DFT results

r2SCAN+rVV10 predicts that the reaction Sr-O + NH3 → Sr-NH2 + H-O of one molecule with one Sr-O bond in SrTiO₃ in the amorphous state (at one 2.5 Å bond picked as typical, with the attacked Sr bonded to 8 O, and the leaving O to 1 Ti and 4 Sr at angles of 87°, 95°, 104° and 105° to the bond, before the molecule comes) (remark: a learned potential made the glass) has an attacked-Sr Bader charge of 1.60 e and a net atomic charge of the leaving O from Bader analysis of -1.30 e.